Simulation summary

According to r2SCAN meta-GGA, monoclinic Tl$_{4}$GaAlSb$_{6}$ (Pm, No. 6) has a density of 6.605 g/cm³, a mean distance to the nearest neighbour of 2.766 Å, a lattice constant a of 7.988 Å, a lattice constant b of 4.595 Å, a lattice constant c of 11.27 Å and a β of the conventional cell of 90.35 °.